First-principles data

CdIn2Se4 [P-42m] by DD-RSH-CAM with spin-orbit coupling -> calculated E_g 2.15 eV; vs experiment: band gap = 1.48 eV (α, indirect, optical absorption)
K2PdH4F8 [P-1] by r2SCAN+rVV10 -> calculated E_g 2.22 eV
Na2Au [Cmcm] by r²SCAN -> calculated E_g 0.00 eV
RaSrAs2 [P-62m] by HSE -> calculated E_g 0.84 eV
NaMgAs [P4/nmm], start: r²SCAN by GW (G0W0@r2SCAN) -> calculated E_g 2.36 eV
ScIr2Al [Fm-3m] by GGA-PBEsol -> calculated E_g 0.00 eV
AgPO3 [P212121] by HSE -> calculated E_g 4.02 eV
Nd2WO6 [P2_12_12_1] by HSE (remark: 4f levels left out) -> calculated E_g 4.89 eV